First-principles data

Q: What does r²SCAN give for orthorhombic Rh3MnSc2 (Cmmm, #65)?
A: The magnetization is 0.56 T and the spin polarisation P(EF) is 20 %.

Task: estimate the r2SCAN+U result for rhombohedral Ca2Fe3SbP6O24 (R3, #146).
Answer: magnetization 0.13 T

Task: estimate the r²SCAN result for tetragonal Cu2La5Ge (I4/mcm, #140).
Answer: magnetization 0.038 T and spin polarisation P(EF) 1 %

Task: estimate the r²SCAN result for orthorhombic Y7Te (Cmcm, #63).
Answer: magnetization 0.019 T and spin polarisation P(EF) -10 %

Q: What does r²SCAN give for monoclinic Au3Pd6V (P21/m, #11)?
A: The magnetization is 0.12 T and the spin polarisation P(EF) is 40 %.

Task: estimate the r²SCAN result for hexagonal RhCo3 (P63/mmc, #194).
Answer: magnetization 1.61 T and spin polarisation P(EF) -63 %

Task: estimate the r²SCAN result for orthorhombic NiFeCr2 (Pmmm, #47).
Answer: magnetization 0.85 T and spin polarisation P(EF) -57 %

Task: estimate the r²SCAN result for tetragonal MnVSrP2 (I-4m2, #119).
Answer: magnetization 0.24 T and spin polarisation P(EF) -95 %

Task: estimate the r²SCAN result for CrMnFeGe (F-43m).
Answer: magnetization 0.24 T and spin polarisation P(EF) 89 %

Task: estimate the r2SCAN+U+rVV10 result for triclinic VSn2KCl8 (P-1, #2).
Answer: magnetization 0.073 T

Q: What does r²SCAN give for LaMn4Ge6 (Cm)?
A: The magnetization is 0.41 T and the spin polarisation P(EF) is -80 %.

Q: What does r²SCAN give for monoclinic Cr2Tl2TeS6 (C2/m, #12)?
A: The magnetization is 0.27 T.

Q: What does r²SCAN give for tetragonal Al2MnTi (P4/mmm, #123)?
A: The magnetization is 0.60 T and the spin polarisation P(EF) is -30 %.

Task: estimate the r2SCAN+U result for cubic Co4Cu3O12 (Im-3, #204).
Answer: magnetization 0.20 T and spin polarisation P(EF) -100 %

Q: What does r2SCAN+rVV10 give for K3Pu3GeS8 (R-3m)?
A: The magnetization is 0.37 T.

Q: What does r2SCAN+U+rVV10 give for Rb4NiSbCl12 (Cmmm)?
A: The magnetization is 0.024 T.

Task: estimate the r²SCAN result for cubic ZnCuTiSc (F-43m, #216).
Answer: magnetization 0.26 T and spin polarisation P(EF) -4 %

Task: estimate the r²SCAN result for trigonal PuBiCaO6 (P-31c, #163).
Answer: magnetization 0.085 T

Task: estimate the r2SCAN+U result for rhombohedral Am6PuO12 (R-3, #148).
Answer: magnetization 1.23 T and spin polarisation P(EF) 100 %

Task: estimate the r²SCAN result for tetragonal In3ZrY12 (P4/mmm, #123).
Answer: magnetization 0.079 T and spin polarisation P(EF) 55 %

Q: What does r²SCAN give for EuBe3O4 (P-62c)?
A: The magnetization is 1.01 T.

Q: What does r2SCAN+rVV10 give for monoclinic Pu2CeK3S6 (C2/m, #12)?
A: The magnetization is 0.39 T.

Q: What does r2SCAN+U give for orthorhombic VSn3Sr4O12 (Fmmm, #69)?
A: The magnetization is 0.045 T.

Task: estimate the r²SCAN result for cubic europium stannate (Fd-3m, #227).
Answer: magnetization 0.96 T